First-principles data

formula; symmetry; case; theory; remark; formation enthalpy [eV atom⁻¹]; expt.
AlGa3PSb3; #8; -; DFT (PBE); -; -0.19; -
HgPdRbCsI6; #119; -; DFT (PBEsol); doubtful: it includes the strain energy of another functional's geometry; -0.94; -
Co2Mo2TiSi3; #63; -; RPBE; doubtful: it includes the strain energy of another functional's geometry; -0.53; -
CdZnSn2O6; R3; -; DFT (PBEsol); -; -1.54; -
GaAl2As3; Imm2; -; DFT (PBEsol); -; -0.39; -
delafossite CuLaO2; -; -; WC; doubtful: it includes the strain energy of another functional's geometry; -2.29; -
α-PbO2-type germania; #60; -; SevenNet-0 (machine-learned potential); -; -1.62; GeO2 (phase not stated): formation enthalpy = -580 kJ/mol (298 K)
scandia; #148; -; SCAN; doubtful: it includes the strain energy of another functional's geometry; -3.84; Sc2O3 (C-type (bcc), Ia-3): formation enthalpy = -1909 kJ/mol (298.15 K)
CoPt2Ni; Pmmm; -; DFT (PBEsol); doubtful: it includes the strain energy of another functional's geometry; -0.08; -
AlInAs2; #164; -; r2SCAN+D4; doubtful: it includes the strain energy of another functional's geometry; -0.19; -
SnZrTe4; #10; -; optB88-vdW; doubtful: it includes the strain energy of another functional's geometry; -0.43; -
TiZr2HfO8; #21; -; MACE-MPA-0+D3(BJ) (machine-learned potential); -; -3.49; -
Sn3SSe5; #8; 2D sheet, 1-layer; PET-OMAD-S+D3(BJ) (machine-learned potential); -; -0.26; -
rock-salt lanthanum antimonide; -; -; DFT (r2SCAN); doubtful: it includes the strain energy of another functional's geometry; -1.52; formation enthalpy = -70.8 kcal/mol (NaCl type)
HfTiSe2Te2; Pm; sheet, 1 layer; rev-vdW-DF2; -; -0.91; -
Sn7Si; #215; -; PET-OMat-S (machine-learned potential); -; 0.07; -